Q: What does r2SCAN meta-GGA give for FeIr2 (C2/m)?
A: The per-atom electron population of the occupied Fe(3d) states is 6.5, the Fe 3d-band center vs. E_F (occupied states) is -3.48 eV, the per-atom electron population of the occupied Ir(5d) states is 7.9 and the Ir 5d-band center vs. E_F (occupied states) is -3.88 eV.

Q: What does r2SCAN meta-GGA give for Mn5Al2B2 (Cmce) (remark: metallic, and in good metals electrons carry most of the heat)?
A: The ratio of bulk to shear moduli (K/G) is 1.34, the longitudinal wave speed c_L is 6.57 km s⁻¹, the transverse acoustic velocity is 4.02 km s⁻¹, the average sound velocity is 4.44 km s⁻¹, the Debye temperature (Θ_D) is 587 K and the minimum lattice contribution to the thermal conductivity is 1.6 W/m-K.